Calculations on a neutral N-site vacancy (3-fold site) in orthorhombic Hf3N2O3 (#36) (pure-element reservoirs, 32-atom supercell) with SevenNet-l3i5 (machine-learned potential) yield a formation energy E_f of 4.38 eV.

Calculations on a neutral Sc-site vacancy in cubic Mg-Sc compound Mg7Sc (#225) (supercell size: 64 atoms, chemical potential limit: Sc-rich) with hybrid DFT (HSE06) (remark: doubtful: it includes the strain energy of another functional's geometry) yield a formation energy E_f of 0.96 eV.

Calculations on a neutral In-site vacancy (site 2 of 6) in triclinic indium aluminum antimonide (In6AlSb7) (#1) (pure-element reservoirs, 28-atom supercell) with hybrid DFT (HSE06) (remark: doubtful: it includes the strain energy of another functional's geometry) yield a formation energy E_f of 3.16 eV.

With r²SCAN+SOC, we obtain for neutral antisite Ga on the Sr sublattice in tetragonal Sr-Rh-Au-Ga compound SrRhAuGa2 (#129) (pure-element reservoirs, 30-atom supercell) (remark: doubtful: it includes the strain energy of another functional's geometry) a formation energy E_f of 2.79 eV.

With DFT (PBEsol), we obtain for a neutral Ca self-interstitial in tetragonal Ca-Zn-Ga-Al compound Ca2Zn3Ga4Al (#115) (pure-element reservoirs, 30-atom supercell) a formation energy E_f of 2.38 eV.

With PET-OMat-S (machine-learned potential), we obtain for a neutral Fe-site vacancy (13-fold site) in hexagonal Fe6Ge2P (#189) (pure-element reservoirs, 27-atom supercell) a formation energy E_f of 0.58 eV.

Calculations on neutral antisite Si on the Au sublattice in cubic vanadium gold silicide (V6AuSi) (#200) (pure-element reservoirs, 32-atom supercell) with DFT (PBEsol) yield a formation energy E_f of -2.11 eV.

Calculations on a neutral Ga self-interstitial in tetragonal zirconium gallium selenide (ZrGaSe) (#129) (pure-element reservoirs, 24-atom supercell) with r²SCAN-L (remark: doubtful: it includes the strain energy of another functional's geometry) yield a formation energy E_f of 0.92 eV.

Calculations on a neutral Pd-site vacancy (next to 3 Ca and 6 In) in trigonal Ca-Pd-In compound CaPdIn (#157) (pure-element reservoirs, 27-atom supercell) with DFT (r2SCAN) yield a formation energy E_f of 1.66 eV.

With hybrid DFT (HSE06), we obtain for a neutral Zn-site vacancy in orthorhombic Sc-Zn-In compound ScZnIn2 (#63) (pure-element reservoirs, 32-atom supercell) (remark: doubtful: it includes the strain energy of another functional's geometry) a formation energy E_f of 0.76 eV.

Calculations on neutral antisite P on the B sublattice in tetragonal Co2LaBP (#107) (pure-element reservoirs, 25-atom supercell) with r²SCAN-L (remark: doubtful: it includes the strain energy of another functional's geometry) yield a formation energy E_f of -1.00 eV.

Calculations on a neutral Ga-site vacancy in rhombohedral copper gallium tin oxide (CuGaSn2O6) (#146) (pure-element reservoirs, 40-atom supercell) with DFT (r2SCAN) (remark: doubtful: a missing or small moment may come from starting with too little spin, or none) yield a formation energy E_f of 3.97 eV.

With DFT (PBEsol), we obtain for neutral antisite Ga on the As sublattice (site 2 of 2) in tetragonal ordered GaP0.25As0.75 (#115) (pure-element reservoirs, 32-atom supercell) (remark: doubtful) a formation energy E_f of 1.77 eV.

With hybrid DFT (HSE06), we obtain for a neutral H interstitial in orthorhombic Au-Ag compound Au5Ag (#38) (supercell size: 36 atoms, chemical potential limit: Ag-rich) (remark: doubtful: it includes the strain energy of another functional's geometry) a formation energy E_f of 0.75 eV.

With PET-OMat-S (machine-learned potential), we obtain for neutral antisite Ti on the Zr sublattice in orthorhombic ordered Zr0.4Ti0.6N (#71) (pure-element reservoirs, 50-atom supercell) a formation energy E_f of -0.02 eV.

Calculations on a neutral Ba-site vacancy in trigonal barium aluminum tin hydride (BaAlSnH) (#156) (pure-element reservoirs, 36-atom supercell) with DFT (r2SCAN) yield a formation energy E_f of 4.70 eV.

With DFT (r2SCAN), we obtain for a neutral O interstitial in Ta11Ru (C2/m) (24-atom cell, Ta-rich) a formation energy E_f of -3.87 eV.

Calculations on a neutral Sn self-interstitial in monoclinic lead tin sulfide (Pb5SnS6) (#12) (pure-element reservoirs, 36-atom supercell) with DFT (r2SCAN) yield a formation energy E_f of 2.51 eV.

With hybrid DFT (HSE06), we obtain for a neutral Mn-on-Al antisite in MnAu2Al (P4/mmm) (32-atom cell, from the pure elements) (remark: not the ground state; doubtful: it includes the strain energy of another functional's geometry) a formation energy E_f of -0.05 eV.

With mBEEF, we obtain for a neutral Ni-site vacancy in cubic Sc-Ni-Zn compound ScNi4Zn (#216) (pure-element reservoirs, 24-atom supercell) (remark: doubtful: it includes the strain energy of another functional's geometry) a formation energy E_f of 1.64 eV.

With r²SCAN+D3(BJ)-ATM, we obtain for neutral antisite Se on the S sublattice (site 1 of 6) in trigonal ordered Hf0.8Zr0.2S1.2Se0.8 (#156) (pure-element reservoirs, 45-atom supercell) a formation energy E_f of 0.48 eV.

With GAM, we obtain for neutral antisite La on the Y sublattice in orthorhombic La-Y-Ni compound La2YNi (#62) (pure-element reservoirs, 32-atom supercell) (remark: doubtful: it includes the strain energy of another functional's geometry) a formation energy E_f of 0.09 eV.

With r²SCAN+SOC, we obtain for neutral antisite Au on the Pd sublattice (site 2 of 2) in tetragonal Pd-Au compound Pd3Au (#139) (supercell size: 32 atoms, chemical potential limit: Au-rich) (remark: doubtful: it includes the strain energy of another functional's geometry) a formation energy E_f of -0.25 eV.

Calculations on a neutral Ga-site vacancy in monoclinic ordered Ga0.5Al0.5P0.75As0.25 (#5) (pure-element reservoirs, 32-atom supercell) with r²SCAN-L (remark: doubtful: it includes the strain energy of another functional's geometry) yield a formation energy E_f of 4.34 eV.

Calculations on neutral antisite Ti on the Ru sublattice (site 2 of 3) in tetragonal Ti-Ta-Nb-Ru compound Ti3Ta2NbRu6 (#107) (pure-element reservoirs, 24-atom supercell) with r²SCAN-L (remark: doubtful: it includes the strain energy of another functional's geometry) yield a formation energy E_f of 0.10 eV.

Calculations on a neutral Pt-site vacancy in tetragonal La-Pt-Zn compound La4PtZn3 (#123) (pure-element reservoirs, 32-atom supercell) with hybrid DFT (HSE06) (remark: doubtful: it includes the strain energy of another functional's geometry) yield a formation energy E_f of 2.48 eV.

Calculations on a neutral H interstitial in cubic Rh-Pd compound RhPd3 (#221) (supercell size: 32 atoms, chemical potential limit: Pd-rich) with r²SCAN+SOC yield a formation energy E_f of 0.02 eV.

With hybrid DFT (HSE06), we obtain for neutral antisite Sb on the As sublattice (next to 1 Ga and 3 In) in monoclinic GaIn6As2Sb5 (#8) (pure-element reservoirs, 42-atom supercell) (remark: doubtful: it includes the strain energy of another functional's geometry) a formation energy E_f of 0.20 eV.

Calculations on a neutral Se vacancy in Pb4S3Se (Cmmm) (32-atom cell, from the pure elements) with DFT (PBEsol) yield a formation energy E_f of 2.11 eV.

With r²SCAN+SOC, we obtain for a neutral Pt-site vacancy in triclinic Pt-Pd-Sn compound Pt2Pd8Sn (#2) (pure-element reservoirs, 33-atom supercell) (remark: doubtful: it includes the strain energy of another functional's geometry) a formation energy E_f of 1.43 eV.

Calculations on a neutral Rh-site vacancy in tetragonal Ir-Rh compound Ir2Rh (#123) (supercell size: 54 atoms, chemical potential limit: Ir-rich) with MACE-MPA-0 (machine-learned potential) yield a formation energy E_f of 2.10 eV.

With DFT (r2SCAN), we obtain for neutral antisite Mo on the Pd sublattice in cubic Mo-Pd compound MoPd12 (#204) (supercell size: 26 atoms, chemical potential limit: Pd-rich) a formation energy E_f of 0.02 eV.